Calculated properties

formula, case, functional, remark, charge state stable throughout the bandgap of 4H-SiC [e]
C dangling bond with three Si back-bonds and added CH3 near the SiO2 interface on the polar faces of 4H-SiC, "0.9 Å from the SiO2/4H-SiC(000-1) C-face interface (interface 2), on the 4H-SiC side", HSE, one site in one model; shallow levels aren't counted; a lower structure may be missing; its depth differs with its charge, 0.00